Relaxed structures from a DFT study of Si on Ga's site next to a vacancy of Ga in GaAs (F-43m)

They can include metastable forms and reference structures, such as a clean host or a free molecule. Learned potentials proposed many of the starting structures, and made any amorphous part.

A periodic cell (As128Ga126Si, charge -2), relaxed in HSE06:
255
Lattice="-11.3671 11.3671 11.3671 11.3671 -11.3671 11.3671 11.3671 11.3671 -11.3671" pbc="T T T"
As 9.944 9.938 -7.111
As 7.094 12.786 -7.097
Ga 17.044 5.685 -5.685
Ga 8.515 8.515 -5.696
Ga 14.199 8.517 -5.692
Ga 11.362 11.358 -5.69
Ga 8.521 14.206 -5.68
As 4.262 7.105 -4.264
As 9.946 7.09 -4.283
As 7.105 9.947 -4.263
As 12.784 9.943 -4.267
As 7.097 15.629 -4.26
Ga 8.523 5.676 -2.858
Ga 11.362 8.513 -2.857
Ga 17.052 2.842 -2.84
Ga 14.204 5.683 -2.85
Ga 5.686 8.523 -2.847
Ga 2.809 11.359 -2.811
Ga 8.525 11.367 -2.841
Ga 5.67 14.211 -2.833
As 12.789 1.422 -1.421
As 4.265 4.26 -1.425
As 9.945 4.261 -1.426
As 15.634 4.272 -1.421
As 1.419 7.098 -1.421
As 7.107 7.101 -1.425
As 12.786 7.104 -1.423
As 4.269 9.947 -1.421
As 9.949 9.943 -1.425
As 7.104 12.79 -1.419
As 4.232 15.614 -1.417
Ga 11.366 0.001 0.003
Ga 2.843 2.838 -0.002
Ga 8.523 2.844 -0.001
Ga 14.211 2.846 0.001
Ga 19.889 2.838 0.002
Ga -0.003 5.681 0.006
Ga 5.681 5.685 -0.001
Ga 11.366 5.683 -0.004
Ga 2.844 8.523 -0.019
Ga 8.529 8.524 -0.002
Ga 5.686 11.369 0.006
Ga 2.8 14.206 0.033
Ga 5.664 17.041 -0.002
Ga 2.832 19.888 -0.01
Si -0.031 11.398 0.074
As 7.102 -1.42 1.423
As 12.788 -1.422 1.422
As 4.262 1.419 1.423
As 9.943 1.423 1.424
As 15.627 1.42 1.423
As 21.309 1.415 1.422
As 1.421 4.259 1.423
As 7.102 4.265 1.425
As 12.787 4.264 1.423
As 4.256 7.111 1.423
As 9.947 7.104 1.423
As 7.107 9.945 1.423
As 1.396 9.97 1.383
As 4.263 12.791 1.422
As 1.379 15.64 1.41
As 4.254 18.47 1.421
As 1.416 21.307 1.422
Ga 11.363 -2.834 2.849
Ga 2.839 -0.008 2.843
Ga 14.2 0.003 2.849
Ga 19.881 -0.011 2.843
Ga -0.003 2.834 2.843
Ga 17.045 2.843 2.846
Ga -2.846 5.684 2.847
Ga 2.844 5.678 2.848
Ga 14.211 5.69 2.842
Ga -0.025 8.537 2.846
Ga 5.688 8.522 2.848
Ga 11.375 8.528 2.843
Ga 2.83 11.391 2.846
Ga 8.532 11.37 2.843
Ga -0.045 14.125 2.754
Ga 5.683 14.212 2.847
Ga 2.817 17.036 2.824
Ga -0.025 19.866 2.816
Ga 8.518 0.006 2.851
Ga 5.683 2.838 2.851
Ga 11.361 2.849 2.851
Ga 8.528 5.684 2.851
As -1.431 15.608 4.198
As 7.105 -4.257 4.269
As 12.785 -4.259 4.264
As 4.266 -1.422 4.269
As 9.943 -1.413 4.271
As 15.626 -1.419 4.264
As 1.421 1.419 4.264
As 7.103 1.424 4.276
As 12.78 1.423 4.271
As -1.422 4.261 4.265
As 4.266 4.265 4.271
As 9.943 4.263 4.276
As 15.624 4.261 4.269
As 1.422 7.116 4.252
As 7.102 7.101 4.271
As 12.788 7.101 4.269
As 4.25 9.944 4.252
As 9.947 9.946 4.264
As -1.432 9.96 4.257
As 1.407 12.798 4.258
As 7.105 12.788 4.265
As 4.255 15.633 4.259
As 1.412 18.466 4.253
Ga -2.837 14.204 5.638
Ga -0.022 17.016 5.638
Ga 11.366 -5.665 5.699
Ga 8.516 -2.824 5.699
Ga 14.204 -2.838 5.686
Ga 5.685 -0.001 5.707
Ga 11.34 0.026 5.707
Ga 17.032 0.001 5.699
Ga 2.849 2.832 5.692
Ga 8.515 2.851 5.717
Ga 14.191 2.85 5.699
Ga 0.004 5.686 5.683
Ga 5.704 5.662 5.713
Ga 11.367 5.682 5.707
Ga -2.838 8.53 5.679
Ga 2.848 8.518 5.694
Ga 8.534 8.517 5.692
Ga 0.004 11.363 5.679
Ga 5.68 11.362 5.683
Ga 2.837 14.205 5.679
As 7.105 -7.098 7.108
As 12.787 -7.106 7.104
As 4.262 -4.26 7.105
As 9.946 -4.237 7.128
As 7.127 -1.404 7.137
As 12.78 -1.413 7.104
As -1.42 1.42 7.104
As 4.271 1.429 7.117
As 9.935 1.432 7.137
As 15.603 1.42 7.128
As 12.77 4.24 7.137
As 1.428 4.268 7.105
As 7.107 4.259 7.146
As -1.422 7.105 7.105
As 4.268 7.099 7.11
As 9.937 7.096 7.117
As 15.627 7.104 7.105
As 1.422 9.944 7.107
As 7.098 9.938 7.105
As -4.263 9.953 7.094
As -1.424 12.79 7.093
As 4.262 12.788 7.105
As -4.258 15.625 7.083
As 1.414 15.63 7.094
Ga 11.367 -8.525 8.526
Ga 8.523 -5.671 8.534
Ga 14.211 -5.686 8.52
Ga 5.678 -2.823 8.525
Ga 2.849 -0.004 8.519
Ga 0.009 2.841 8.525
Ga -2.843 5.682 8.527
Ga 2.869 5.663 8.548
Ga 14.189 5.689 8.525
Ga -5.684 8.53 8.517
Ga 0.006 8.52 8.531
Ga 5.703 8.497 8.548
Ga 11.37 8.518 8.519
Ga -2.838 11.368 8.516
Ga 2.847 11.361 8.531
Ga 8.526 11.358 8.525
Ga -5.677 14.211 8.509
Ga -0.002 14.204 8.516
Ga 11.375 -2.81 8.556
Ga 8.431 0.122 8.611
Ga 5.751 2.759 8.601
Ga 11.245 2.935 8.611
Ga 8.607 5.615 8.601
As 9.943 -7.104 9.948
As 1.431 1.425 9.946
As -1.417 4.264 9.947
As -4.272 7.099 9.945
As 1.429 7.1 9.948
As -7.104 9.948 9.944
As -1.423 9.945 9.946
As 4.266 9.938 9.948
As 9.942 9.936 9.946
As -9.944 12.784 9.942
As -4.262 12.789 9.941
As 7.103 12.784 9.947
As 7.12 -4.233 9.95
As 4.266 -1.41 9.952
As 9.979 -1.345 9.994
As 12.712 1.388 9.994
As 4.298 4.258 9.953
As 7.108 7.068 9.953
As 12.777 7.101 9.952
As 7.255 1.601 10.123
As 9.766 4.112 10.123
Ga 5.744 0.084 11.27
Ga 11.283 5.622 11.27
Ga 5.692 -5.664 11.366
Ga 2.846 -2.832 11.357
Ga 8.528 -2.8 11.4
Ga 0.01 0.003 11.361
Ga -2.839 2.844 11.37
Ga 2.876 2.844 11.366
Ga 5.764 5.603 11.45
Ga 0.009 5.683 11.373
Ga -2.847 8.523 11.368
Ga 2.854 8.513 11.379
Ga 8.523 8.49 11.366
Ga -5.683 11.368 11.363
Ga 5.684 11.357 11.373
Ga 11.364 11.357 11.361
As 9.874 1.493 12.573
As 7.268 4.099 12.629
As 7.101 -7.103 12.789
As 4.264 -4.254 12.788
As 9.942 -4.263 12.789
As 1.427 -1.417 12.789
As 7.093 -1.38 12.777
As -1.415 1.425 12.789
As 4.298 1.43 12.78
As -4.265 4.265 12.789
As 1.432 4.263 12.787
As -1.421 7.106 12.79
As 4.277 7.089 12.781
As 9.937 7.069 12.781
As 7.103 9.935 12.787
Ga 8.608 0.045 14.12
Ga 5.753 2.936 14.126
Ga 8.431 5.613 14.126
Ga 5.697 -2.817 14.191
Ga 2.868 0.024 14.183
Ga 0.01 2.853 14.21
Ga -2.844 5.689 14.213
Ga 2.855 5.688 14.212
Ga -5.69 8.523 14.209
Ga 5.678 8.512 14.212
As 7.101 -4.256 15.626
As 4.268 -1.412 15.62
As 1.428 1.423 15.623
As 7.126 1.431 15.565
As -1.419 4.272 15.638
As 4.272 4.256 15.619
As 7.111 7.095 15.619
Ga 5.681 -5.678 17.049
Ga 2.849 -2.833 17.042
Ga 0.008 0.005 17.044
Ga 5.718 0.022 17.005
Ga 2.852 2.851 17.038
Ga 5.681 5.686 17.033
Ga -2.84 2.846 17.055
As 1.423 -1.418 18.467
As -1.421 1.419 18.471
As 4.277 1.421 18.451
Ga 2.853 0.004 19.877

A periodic cell (As128Ga126Si, net moment 2 μB), relaxed in DD-r2SCAN (8.6% exact exchange):
255
Lattice="-11.3151 11.3151 11.3151 11.3151 -11.3151 11.3151 11.3151 11.3151 -11.3151" pbc="T T T"
As 9.909 12.699 -9.91
Ga 11.289 8.502 -8.494
Ga 8.474 11.29 -8.475
As 7.064 7.063 -7.064
As 12.725 7.093 -7.088
As 9.893 9.898 -7.056
As 7.074 12.73 -7.074
Ga 11.309 5.667 -5.667
Ga 5.657 11.31 -5.657
Ga 8.475 8.475 -5.647
As 12.727 4.25 -4.251
As 4.235 7.053 -4.236
As 9.889 7.06 -4.238
As 7.065 9.896 -4.237
As 12.727 9.899 -4.239
As 4.244 12.731 -4.244
As 9.898 12.729 -4.238
Ga 16.967 2.834 -2.835
Ga 2.823 5.622 -2.823
Ga 8.464 5.634 -2.83
Ga 14.141 5.66 -2.832
Ga 5.649 8.472 -2.828
Ga 11.307 8.481 -2.827
Ga 2.83 11.313 -2.83
Ga 8.482 11.311 -2.826
Ga 5.658 14.147 -2.829
Ga 2.838 16.985 -2.838
As 12.726 1.417 -1.415
As 18.379 1.417 -1.415
As 4.211 4.18 -1.419
As 9.898 4.241 -1.415
As 15.555 4.244 -1.416
As 1.416 7.061 -1.416
As 7.054 7.051 -1.412
As 12.728 7.072 -1.415
As 4.242 9.896 -1.413
As 9.893 9.895 -1.412
As 1.416 12.73 -1.416
As 7.07 12.731 -1.413
As 4.242 15.565 -1.417
As 1.416 18.393 -1.416
Ga 11.314 -0.002 0.003
Ga 16.964 0.002 0
Si 0.011 0.079 -0.011
Ga 2.742 2.747 -0.042
Ga 8.48 2.824 -0.007
Ga 14.14 2.831 0
Ga 5.628 5.617 -0.014
Ga -0.003 5.655 0.003
Ga 11.312 5.657 -0.001
Ga 2.826 8.478 -0.002
Ga 8.475 8.474 -0.002
Ga 0.001 11.315 -0.001
Ga 5.657 11.313 0.001
Ga 11.312 11.313 0.001
Ga 2.83 14.146 -0.003
Ga 0.002 16.975 -0.002
As 1.359 -1.356 1.371
As 12.727 -1.42 1.421
As 18.371 -1.417 1.421
As 4.239 1.425 1.397
As 9.9 1.419 1.416
As 15.553 1.414 1.416
As 1.418 4.235 1.401
As 7.07 4.24 1.412
As 12.728 4.248 1.418
As 18.396 4.232 1.416
As -1.414 7.074 1.414
As 4.244 7.061 1.408
As 9.899 7.072 1.415
As 1.418 9.899 1.413
As 7.074 9.898 1.417
As -1.414 12.729 1.413
As 4.243 12.731 1.414
As 1.414 15.562 1.412
As -1.418 18.382 1.417
Ga 5.654 -2.818 2.819
Ga 11.317 -2.841 2.84
Ga 16.962 -2.84 2.84
Ga 2.829 0.033 2.813
Ga 8.483 0.004 2.824
Ga 14.14 -0.004 2.833
Ga 0.022 2.834 2.825
Ga 5.654 2.827 2.823
Ga 11.314 2.835 2.834
Ga 16.97 2.827 2.827
Ga -2.827 5.66 2.827
Ga 2.829 5.651 2.823
Ga 8.484 5.658 2.828
Ga 14.148 5.664 2.831
Ga 0.002 8.488 2.828
Ga 5.657 8.481 2.826
Ga 11.317 8.491 2.829
Ga -2.833 11.317 2.833
Ga 2.831 11.314 2.83
Ga 8.491 11.319 2.832
Ga -0.002 14.145 2.828
Ga 5.656 14.15 2.826
Ga -2.836 16.967 2.836
Ga 2.823 16.992 2.812
As 7.067 -4.238 4.237
As 4.227 -1.409 4.227
As 9.898 -1.417 4.241
As 15.552 -1.42 4.25
As 7.072 1.419 4.242
As 12.728 1.415 4.245
As -1.416 4.232 4.234
As 4.247 4.244 4.243
As 15.56 4.244 4.242
As -4.239 7.072 4.239
As 1.416 7.068 4.239
As 7.077 7.077 4.248
As 12.734 7.086 4.248
As -1.411 9.902 4.239
As 4.249 9.899 4.246
As -4.247 12.726 4.246
As 1.415 12.73 4.241
As 7.073 12.734 4.243
As -1.416 15.557 4.245
As 4.239 15.572 4.232
As 1.415 1.417 4.251
As 9.904 4.257 4.253
As 9.913 9.906 4.251
Ga 5.653 0.002 5.649
Ga 2.826 14.151 5.649
Ga 5.656 -5.654 5.654
Ga 2.826 -2.822 5.655
Ga 8.489 -2.834 5.658
Ga 14.142 -2.843 5.666
Ga 0 0.002 5.666
Ga 11.314 -0.002 5.658
Ga -2.828 2.827 5.66
Ga 2.835 2.834 5.663
Ga 8.489 2.835 5.659
Ga 14.143 2.832 5.657
Ga -5.655 5.661 5.654
Ga 0.002 5.652 5.652
Ga 5.661 5.661 5.659
Ga 11.322 5.681 5.67
Ga -2.828 8.491 5.655
Ga 2.829 8.486 5.657
Ga 8.496 8.497 5.661
Ga -0.003 11.318 5.657
Ga 5.665 11.317 5.662
Ga -5.7 11.372 5.7
Ga -2.84 14.142 5.659
Ga -5.664 16.951 5.664
As -4.241 9.911 7.05
As 9.906 -4.254 7.071
As 4.241 -4.24 7.068
As 7.069 -1.416 7.066
As 12.728 -1.419 7.072
As 4.248 1.417 7.074
As 9.901 1.416 7.072
As -4.243 4.244 7.07
As 1.416 4.244 7.075
As 7.083 4.257 7.076
As 12.731 4.25 7.073
As -7.063 7.08 7.063
As -1.413 7.069 7.065
As 4.247 7.075 7.074
As 9.923 7.117 7.094
As 1.413 9.901 7.07
As 7.087 9.907 7.088
As -1.418 12.729 7.071
As 4.24 12.732 7.067
As -4.273 15.525 7.082
As -7.204 12.531 7.204
Ga -5.736 14.055 8.435
Ga 8.492 -5.665 8.486
Ga 5.658 -2.829 8.485
Ga 11.317 -2.837 8.489
Ga 2.83 0.002 8.49
Ga 8.485 -0.001 8.483
Ga 0 2.831 8.49
Ga 5.666 2.836 8.489
Ga 11.318 2.831 8.485
Ga -2.831 5.664 8.482
Ga 2.832 5.66 8.489
Ga 8.502 5.677 8.492
Ga -5.662 8.518 8.471
Ga 0 8.484 8.485
Ga 5.66 8.493 8.489
Ga 11.385 8.553 8.493
Ga -2.838 11.311 8.485
Ga 2.825 11.317 8.485
Ga 8.501 11.348 8.486
Ga -0.005 14.145 8.48
Ga 11.357 -8.568 8.573
As -7.092 9.959 9.826
As -9.839 12.497 9.839
As 9.913 -7.08 9.896
As 7.076 -4.247 9.898
As 4.245 -1.414 9.901
As 9.902 -1.416 9.897
As 1.414 1.417 9.904
As 7.074 1.415 9.9
As -1.418 4.248 9.902
As 9.903 4.247 9.901
As 4.251 4.25 9.903
As -4.248 7.086 9.896
As 1.415 7.072 9.902
As 7.088 7.093 9.905
As -1.413 9.902 9.899
As 4.239 9.899 9.903
As -4.25 12.735 9.889
As 9.943 9.959 9.955
Ga -8.493 8.552 11.245
Ga 8.489 -8.481 11.293
Ga 5.663 -5.663 11.312
Ga 2.83 -2.831 11.315
Ga 8.487 -2.827 11.313
Ga 5.657 0.003 11.318
Ga -2.835 2.835 11.316
Ga 2.835 2.83 11.319
Ga 8.487 2.83 11.317
Ga -5.67 5.681 11.308
Ga 0.001 5.657 11.318
Ga 5.667 5.667 11.32
Ga -2.829 8.491 11.313
Ga 2.827 8.481 11.323
Ga 8.494 8.502 11.341
Ga -5.676 11.32 11.283
As 4.25 -4.246 12.727
As 1.416 -1.413 12.728
As 7.075 -1.413 12.726
As -1.416 1.419 12.729
As 4.243 1.414 12.733
As 1.414 4.241 12.732
As 7.07 4.242 12.731
As -4.253 4.257 12.726
As -7.094 7.117 12.707
As -1.416 7.072 12.731
As 4.238 7.06 12.74
As -4.252 9.906 12.717
Ga 5.66 -2.824 14.142
Ga 0.006 2.824 14.15
Ga -2.829 5.658 14.146
Ga 2.83 -0.004 14.153
Ga 5.656 2.827 14.155
Ga 2.83 5.634 14.166
As 4.265 -1.405 15.556
As 1.426 1.42 15.564
As -1.413 4.24 15.56
As 4.233 4.21 15.587
As 1.412 7.051 15.575
Ga 2.843 -2.797 16.977
Ga 0.032 0.005 16.991
Ga -2.823 2.827 16.976
Ga 0.014 5.617 17.002
Ga 2.88 2.74 17.051
As 1.489 -1.355 18.407
As -1.397 1.425 18.391
As -4.244 4.244 18.383
As 1.418 4.18 18.419

A periodic cell (As128Ga126Si, charge -1, net moment 1 μB), relaxed in DD-r2SCAN (8.6% exact exchange):
255
Lattice="-11.3151 11.3151 11.3151 11.3151 -11.3151 11.3151 11.3151 11.3151 -11.3151" pbc="T T T"
Ga 11.32 8.488 -8.481
Ga 8.488 11.32 -8.485
As 12.731 7.07 -7.069
As 9.902 9.902 -7.07
As 7.069 12.732 -7.068
Ga 5.654 5.658 -5.65
Ga 11.313 5.654 -5.656
Ga 8.486 8.48 -5.661
Ga 5.653 11.312 -5.653
As 7.069 4.243 -4.239
As 4.24 7.071 -4.24
As 9.901 7.072 -4.241
As 7.07 9.893 -4.244
As 4.232 12.719 -4.228
As 7.069 15.558 -4.244
As 4.238 18.377 -4.239
Ga 5.651 2.833 -2.823
Ga 2.811 5.679 -2.809
Ga 8.484 5.658 -2.824
Ga 14.144 5.653 -2.834
Ga 5.649 8.488 -2.818
Ga 11.317 8.487 -2.826
Ga 2.812 11.28 -2.807
Ga 8.484 11.314 -2.832
Ga 5.653 14.137 -2.826
Ga 2.823 16.955 -2.819
As 1.415 1.418 -1.414
As 18.384 1.419 -1.417
As 4.238 4.249 -1.413
As 9.903 4.242 -1.414
As 15.563 4.247 -1.415
As 1.411 7.104 -1.41
As 7.07 7.069 -1.412
As 12.738 7.077 -1.414
As 4.234 9.876 -1.396
As 9.899 9.899 -1.413
As 1.409 12.681 -1.38
As 7.071 12.724 -1.413
As 4.232 15.539 -1.405
Ga 0.002 0.005 0.003
Ga 16.972 0.004 -0.004
Ga 2.826 2.837 0.005
Ga 8.486 2.827 0.002
Ga 14.146 2.831 -0.004
Ga 0.004 5.687 -0.003
Ga 5.647 5.665 0.009
Ga 11.319 5.66 0
Ga 8.48 8.487 0.004
Ga 5.64 11.314 -0.003
Ga 11.312 11.312 0.003
Ga 2.813 14.105 0.024
Ga 8.483 14.144 -0.003
Ga 0 16.947 0.033
Ga 5.653 16.963 0.002
Ga 2.822 19.789 0.001
Ga 2.756 8.547 0.082
As 1.291 10.085 1.243
As 1.416 -1.414 1.415
As 7.071 -1.416 1.416
As 12.731 -1.417 1.416
As 18.386 -1.411 1.415
As -1.413 1.42 1.417
As 4.242 1.415 1.414
As 9.902 1.411 1.416
As 15.56 1.418 1.415
As 7.071 4.243 1.414
As 12.732 4.243 1.415
As 1.413 4.253 1.414
As -1.4 7.114 1.4
As 4.233 7.08 1.41
As 9.9 7.069 1.416
As 7.063 9.898 1.416
As 12.73 9.896 1.418
As 4.235 12.706 1.438
As 9.897 12.725 1.416
As 1.408 15.538 1.435
As 7.071 15.555 1.418
As -1.414 18.389 1.418
As 4.241 18.382 1.417
Ga 0.081 8.578 2.729
Ga 5.657 -2.831 2.832
Ga 11.313 -2.829 2.835
Ga 16.972 -2.827 2.83
Ga 2.832 0.001 2.832
Ga 8.49 -0.005 2.835
Ga 14.147 0.001 2.831
Ga 0.008 2.839 2.831
Ga 5.659 2.828 2.831
Ga 11.319 2.825 2.831
Ga 16.974 2.837 2.83
Ga -2.806 5.689 2.804
Ga 2.829 5.671 2.831
Ga 8.486 5.653 2.832
Ga 14.148 5.658 2.83
Ga 5.645 8.481 2.833
Ga 11.314 8.479 2.835
Ga 2.769 11.222 2.772
Ga 8.479 11.306 2.831
Ga -0.09 14.102 2.766
Ga 5.649 14.131 2.823
Ga -2.807 16.962 2.836
Ga 2.825 16.963 2.829
As 7.07 -4.24 4.25
As 12.729 -4.246 4.245
As 4.245 -1.413 4.248
As 15.556 -1.419 4.246
As 7.072 1.411 4.245
As 12.728 1.41 4.247
As 4.243 4.243 4.244
As 9.9 4.236 4.247
As -1.415 4.255 4.235
As -4.236 7.077 4.235
As 1.405 7.1 4.215
As 7.073 7.069 4.245
As -1.402 9.929 4.178
As 4.24 9.904 4.243
As -4.225 12.72 4.232
As 1.394 12.721 4.188
As 7.071 12.726 4.245
As -1.41 15.55 4.248
As 4.24 15.552 4.242
As 9.901 -1.417 4.253
As 1.422 1.418 4.25
As 15.551 4.241 4.256
As 12.728 7.061 4.255
As 9.899 9.892 4.252
Ga 0.007 5.679 5.635
Ga -2.809 8.519 5.613
Ga 2.827 8.484 5.643
Ga -5.65 11.317 5.649
Ga -0.004 11.321 5.621
Ga 2.797 14.125 5.621
Ga 11.308 -5.655 5.664
Ga 2.831 -2.83 5.66
Ga 8.483 -2.828 5.68
Ga 14.134 -2.826 5.669
Ga 0.005 0.003 5.66
Ga 5.667 -0.005 5.669
Ga 11.325 -0.009 5.675
Ga -2.825 2.837 5.652
Ga 2.842 2.831 5.671
Ga 8.494 2.813 5.664
Ga 14.132 2.82 5.677
Ga 11.312 5.639 5.673
Ga -5.652 5.663 5.652
Ga 5.655 5.657 5.657
Ga 8.483 8.473 5.67
Ga 5.65 11.309 5.652
Ga 11.312 11.312 5.662
Ga -2.835 14.145 5.658
Ga 8.483 14.141 5.657
Ga 5.653 16.967 5.656
As 12.735 -7.066 7.073
As 4.244 -4.243 7.075
As 9.904 -4.243 7.078
As 1.419 -1.412 7.076
As 7.076 -1.398 7.095
As 12.712 -1.441 7.088
As -1.415 1.417 7.07
As 4.263 1.416 7.094
As 9.881 1.387 7.081
As 7.072 4.237 7.068
As 12.703 4.215 7.112
As 1.41 4.251 7.063
As -1.417 7.087 7.051
As 4.24 7.072 7.07
As 9.898 7.051 7.094
As -4.238 9.898 7.061
As 1.408 9.905 7.055
As 7.073 9.902 7.074
As 12.729 9.895 7.074
As -7.069 12.728 7.069
As -1.414 12.726 7.064
As 4.229 12.73 7.056
As 1.414 15.552 7.066
As 7.069 15.555 7.071
Ga 11.314 -8.478 8.488
Ga 8.482 -5.651 8.483
Ga 5.671 -2.835 8.488
Ga 2.838 -0.001 8.495
Ga 11.29 2.748 8.534
Ga 0.001 2.834 8.482
Ga 5.68 2.838 8.512
Ga 8.462 5.641 8.504
Ga -2.826 5.667 8.473
Ga 2.823 5.661 8.48
Ga -5.655 8.485 8.48
Ga -0.001 8.493 8.473
Ga 5.65 8.492 8.48
Ga 11.314 8.48 8.492
Ga -8.487 11.316 8.487
Ga -2.83 11.317 8.48
Ga 2.82 11.313 8.473
Ga 8.486 11.317 8.488
Ga -0.004 14.141 8.48
Ga 5.646 14.141 8.475
Ga 11.229 -2.782 8.554
Ga 8.578 -0.098 8.561
As 9.904 -7.063 9.902
As 7.094 -4.226 9.908
As 4.268 -1.4 9.906
As 1.413 1.414 9.901
As 7.136 1.445 9.944
As -1.417 4.248 9.895
As 4.233 4.242 9.9
As -4.247 7.068 9.898
As 1.41 7.075 9.897
As 7.067 7.082 9.902
As 12.713 7.05 9.906
As -7.076 9.893 9.899
As -1.417 9.9 9.897
As 4.239 9.905 9.898
As 9.902 9.902 9.903
As -4.246 12.727 9.9
As 1.414 12.729 9.897
As 10.087 -1.251 10.038
As 9.846 4.192 9.959
Ga 8.58 -2.751 11.226
Ga 8.488 -8.477 11.311
Ga 5.673 -5.645 11.307
Ga 2.845 -2.821 11.316
Ga 5.689 0.002 11.347
Ga 2.824 2.825 11.32
Ga -0.003 5.66 11.313
Ga 5.649 5.661 11.294
Ga -2.831 8.485 11.314
Ga 2.829 8.485 11.312
Ga 8.488 8.491 11.319
Ga -5.661 11.312 11.316
Ga 0.001 11.313 11.313
Si 8.504 2.797 11.393
As 9.984 1.361 12.514
As 7.077 -7.062 12.732
As 4.252 -4.241 12.731
As 7.114 -1.418 12.715
As 4.239 1.41 12.732
As 1.41 4.242 12.73
As 7.086 4.224 12.697
As -1.416 7.072 12.731
As 4.247 7.066 12.731
Ga 5.682 -2.815 14.127
Ga 8.537 0.08 14.053
Ga -0.006 2.826 14.145
Ga -2.832 5.658 14.148
Ga 2.825 5.656 14.145
Ga 2.827 -0.006 14.151
Ga 5.663 2.803 14.15
As 4.253 4.243 15.548
As 7.069 7.06 15.548
As 4.25 -1.42 15.555
As 1.413 1.413 15.561
As -1.415 4.242 15.559
Ga 2.832 -2.833 16.973
Ga 2.831 2.831 16.973
As -1.413 1.416 18.39
